Computed values

amorphous InGaZnO4 with 6.9 OH/nm², band of the Ga-O stretch of OH bonded to Ga (the lower in wavenumber of 2 such; one mode per cell) at the reacting site before the step O-H* + TiCl4 → O-TiCl3* + HCl, 1.2 nm² cell by DFT (PBEsol) (remark: such values missed their lab check in r2SCAN+rVV10; one small patch, and a learned potential made the glass) → wave number (harmonic) 605 cm^-1
α-cristobalite SiO2(101) surface with 2.4 trimethylsiloxy and 2.4 OH groups per nm², band of the antisymmetric Si-C stretch of CH3 bonded to Si (mixed with the rock of CH3 bonded to Si; one mode per cell) at the reacting site after the step O-H* + SiMe3(NMe2) → O-SiMe3* + HNMe2, 1.6 nm² cell by rev-vdW-DF2 (remark: such values missed their lab check in r2SCAN+rVV10; one of several forms of this termination; the product may have lower forms) → wave number (harmonic) 685 cm^-1